PBEsol run on FeSiAs in F-43m, neutral Si vacancy, 24-atom cell, from the pure elements finished: E_f = 1.30 eV
PET-MAD-S 1.6 (machine-learned potential) run on rhombohedral GeSb₂Se₂Te₂ in R3m, neutral Te-site vacancy (3-fold site), 28-atom supercell, referenced to the pure elements (remark: doubtful: it includes the strain energy of another functional's geometry) finished: E_f = 1.64 eV
LDA run on In2Ga2P3As in R3m, neutral P-on-As antisite, 32-atom cell, from the pure elements (remark: doubtful: it includes the strain energy of another functional's geometry) finished: E_f = -0.13 eV
PBEsol run on CdCl₂, neutral Cl-site vacancy in a sheet, 36-atom simulation cell, Cd-rich chemical potentials finished: E_f = 1.68 eV
r²SCAN run on monoclinic ordered In₀.₇₅Ga₀.₂₅Se in Cm, neutral Se-site vacancy (site 1 of 4), (10-10) biaxial strain ε = +1%, 32-atom cell, relative to the pure elements (remark: doubtful: it includes the strain energy of another functional's geometry) finished: E_f = 3.03 eV
vdW-DF run on trigonal C₃GeSi₃Sn in P3m1, neutral C-site vacancy (next to 1 Si), 32-atom supercell, referenced to the pure elements (remark: doubtful: it includes the strain energy of another functional's geometry) finished: E_f = -1.45 eV
PBEsol run on monoclinic HfN₆Zr₅ in C2/m, neutral Zr-site vacancy (site 2 of 3), 24-atom supercell, referenced to the pure elements finished: E_f = 3.33 eV
r²SCAN run on trigonal CGeSi in P3m1, neutral Si-on-C antisite (next to 1 Ge and 3 Si), 24-atom supercell, referenced to the pure elements (remark: doubtful: it includes the strain energy of another functional's geometry) finished: E_f = 1.16 eV
AM05 run on rhombohedral CdHfO₃ in R3c, neutral Cd-site vacancy, 70-atom supercell, referenced to the pure elements (remark: doubtful: it includes the strain energy of another functional's geometry) finished: E_f = 4.80 eV
MACE-MPA-0 (machine-learned potential) run on tetragonal Al₃AsSb₂ in P-4m2, neutral Sb-site vacancy (site 3 of 3), 24-atom supercell, referenced to the pure elements finished: E_f = 2.98 eV
TPSS run on GaBN2 in P3m1, neutral N vacancy (next to 3 B and 1 Ga), 36-atom cell, from the pure elements (remark: doubtful: it includes the strain energy of another functional's geometry) finished: E_f = 3.64 eV
PET-OMat-S+D3(BJ) (machine-learned potential) run on trigonal ordered WS₁.₇₅Te₀.₂₅ in P3m1, neutral W-site vacancy (site 3 of 4), 36-atom supercell, referenced to the pure elements finished: E_f = 5.88 eV
r2SCAN+rVV10 run on rhombohedral ordered Na₀.₅Li₀.₅Ta₀.₅Nb₀.₅O₃ in R3, neutral Nb-site vacancy, 40-atom supercell, referenced to the pure elements (remark: doubtful: it includes the strain energy of another functional's geometry) finished: E_f = 18.17 eV
r²SCAN run on tetragonal ordered Hf₀.₅Zr₀.₅SiO₄ in I-4m2, neutral Zr-on-Si antisite (site 1 of 2), 36-atom supercell, referenced to the pure elements (remark: doubtful: it includes the strain energy of another functional's geometry) finished: E_f = 1.10 eV
r²SCAN run on cubic O₃W, neutral O-site vacancy, 32-atom simulation cell, O-rich chemical potentials (remark: doubtful) finished: E_f = 3.84 eV
optB88-vdW run on W2MoSi6 in Fmmm, neutral Si vacancy (next to 3 Mo, 5 Si and 2 W), 27-atom cell, from the pure elements (remark: doubtful: it includes the strain energy of another functional's geometry) finished: E_f = 2.26 eV
PBEsol run on monoclinic ordered Si₀.₅Ge₂.₅N₄ in Pm, neutral Cu interstitial defect, 28-atom supercell, referenced to the pure elements finished: E_f = 3.29 eV
PBEsol run on HfZrC2 in R-3m, neutral Zr-on-Hf antisite, 28-atom cell, from the pure elements finished: E_f = 0.17 eV
PBEsol run on CdZnSe2 in R3m, neutral Cd-on-Zn antisite, under +2% of biaxial strain in the (0001) plane ({111} on the underlying cubic axes), 28-atom cell, from the pure elements finished: E_f = 0.02 eV
LDA run on trigonal CdMgO₆Zn₄ in P3m1, neutral Zn-site vacancy (site 3 of 4), 36-atom supercell, referenced to the pure elements finished: E_f = 5.77 eV
PET-MAD-S 1.6 (machine-learned potential) run on CsCl-type FeTi, neutral Ti-site vacancy, 32-atom simulation cell, Ti-rich chemical potentials finished: E_f = 4.15 eV
r²SCAN run on rhombohedral ordered ScGa₀.₅Al₀.₅O₃ in R3, neutral Ga-on-Sc antisite (site 1 of 2), 40-atom supercell, referenced to the pure elements (remark: doubtful: it includes the strain energy of another functional's geometry) finished: E_f = 4.18 eV
r2SCAN+D3(BJ) run on orthorhombic ordered Zr₀.₂₅Ti₀.₇₅O₂ in Cmmm, neutral Zr-on-Ti antisite (site 1 of 2), 24-atom supercell, referenced to the pure elements (remark: doubtful: it includes the strain energy of another functional's geometry) finished: E_f = -0.96 eV
PBEsol run on tetragonal CN₂Zr₃ in I4/mmm, neutral N-site vacancy, 30-atom supercell, referenced to the pure elements finished: E_f = 3.47 eV